Within r2SCAN+rVV10//rev-vdW-DF2, Ti(CH3)Cl3* → Ti(CH2)Cl3* + H* on Al3Ti(110), Al-terminated, 7.1 CH3 nm⁻² precoverage (in-plane cell area 1.4 nm²) (remark: the same calculation in rev-vdW-DF2 missed its lab check on clean surfaces' barriers; an adsorbed state may be short-lived; the layer has a lower arrangement that the search missed; the layer rearranges into a higher form than its reference, and a lower one may exist; the search may have missed a lower arrangement of the layer; the layer is metastable; a lower path may have been missed) is found to have an Ea from the adsorbed reactant of 1.97 eV.

Within rev-vdW-DF2, *SiCl3N(C(CH3)(NCH3))(CH3) → *SiCl2N(C(CH3)(NCH3))(CH3) + *Cl on CoSi2(110) (Co/Si-term.) (remark: this method missed its lab check; a lower, chelated state may have been missed; the saddle is mainly another motion than the bond's breaking) is found to have an Ea from the adsorbed reactant of 0.40 eV.